Formula; Space group; Case; Theory; Remark; Specific surface energy [J m-2]
BaSr2RhO5; Immm; (010) surface, 8.9 Å film; GGA-PBEsol; -; 1.5
SrPtH4; Immm; (001) surface, 3.5 Å film; GGA-PBEsol; -; 0.3
Ti-Mo-Rh compound Ti₃MoRh₂; P-3m1; (10-10)-oriented surface, 7.5 Å thick; HSE; doubtful: it includes the strain energy of another functional's geometry; 2.7
barium palladium oxide (BaPdO₃); P6₃mc; (11-20)-oriented surface, 11.3 Å thick; DFT-LDA; doubtful: it includes the strain energy of another functional's geometry; 0.7
Co-Pt-Cu compound Co₂Pt₃Cu; P4/mmm; (101)-oriented surface, 10.4 Å thick; HSE12; doubtful: it includes the strain energy of another functional's geometry; 1.8
magnesium yttrium fluoride (MgY₂F₈); C2/m; (010)-oriented surface, 10.5 Å thick; vdW-DF-cx; doubtful: it includes the strain energy of another functional's geometry; 0.8
SrAg₂SbAs(100); P4/nmm; 4.6 Å thick; HISS; doubtful: it includes the strain energy of another functional's geometry; 0.6
Ca-Cu-Bi compound CaCuBi; P6₃mc; (10-10)-oriented surface, 15.9 Å thick; HSE; doubtful: it includes the strain energy of another functional's geometry; 0.9
calcium nickel arsenide (Ca₆NiAs₂); P-62m; (10-10)-oriented surface, 13.6 Å thick; r²SCAN; -; 0.5
TaVSi; P4/nmm; (100) surface, 5.3 Å film; PET-OMat-S (machine-learned potential); -; 2.7
cesium platinum mercury bromide (Cs₂PtHgBr₆); I4/mmm; (100)-oriented surface, 15.6 Å thick; GGA-PBEsol; -; 0.2
W-Pt-Ni compound WPt₂Ni; I4/mmm; (100)-oriented surface, 9.5 Å thick; MACE-MPA-0 (machine-learned potential); -; 2.4